Al6In2N5As3 (space group P3m1, No. 156); DFT-PBEsol; enthalpy of formation: -0.6 eV per atom
GaZnCr4 (space group P4/nmm, No. 129); DFT-r2SCAN (remark: not the ground state; doubtful); enthalpy of formation: 0.1 eV per atom
AlCo5 (space group P-62m, No. 189); MS-PBEl (remark: doubtful: it includes the strain energy of another functional's geometry); enthalpy of formation: -0.1 eV per atom
NbLuO4 (space group P2/c, No. 13); DFT-PBEsol; enthalpy of formation: -3.2 eV per atom
InGaAlSb3 (space group Cm); DFT-HSE06; enthalpy of formation: -0.2 eV per atom
PdKCsSe2 (space group Imm2, No. 44); DFT-HSE06; enthalpy of formation: -1.0 eV per atom
GeS2 (space group Pa-3, No. 205); DFT-r2SCAN (remark: doubtful: it includes the strain energy of another functional's geometry); enthalpy of formation: 0.1 eV per atom; vs experiment: GeS2 (phase not stated): formation enthalpy -125.4 kJ/mol, or -0.4332 eV/atom (298 K)
ordered SrTe0.25Se0.75 (space group I4/mmm, No. 139); AM05 (remark: doubtful: it includes the strain energy of another functional's geometry); enthalpy of formation: -1.9 eV per atom
WHfO5 (space group Cm, No. 8); DFT-r2SCAN; enthalpy of formation: -2.9 eV per atom
Ga3NP2 (space group P3m1, No. 156); PET-MAD-S 1.6 (machine-learned potential); enthalpy of formation: -0.3 eV per atom
Zr4S2Se5Te (space group P3m1); MS1 (remark: doubtful: it includes the strain energy of another functional's geometry); enthalpy of formation: -1.4 eV per atom
LuMg2SbO6 (space group R3, No. 146); SevenNet-0 (machine-learned potential); enthalpy of formation: -2.6 eV per atom
Au2LuLaO6 (space group R32, No. 155); DFT-PBEsol; enthalpy of formation: -1.6 eV per atom
GeSn10C3 (space group R3m, No. 160); PET-MAD-S 1.6 (machine-learned potential) (remark: doubtful: it includes the strain energy of another functional's geometry); enthalpy of formation: 0.6 eV per atom
FeLa2Ge4 (space group Amm2, No. 38); DFT-HSE06 (remark: doubtful); enthalpy of formation: -0.6 eV per atom
Zr2Ti2C3 (space group C2/m); PET-OMAD-S (machine-learned potential); enthalpy of formation: -0.9 eV per atom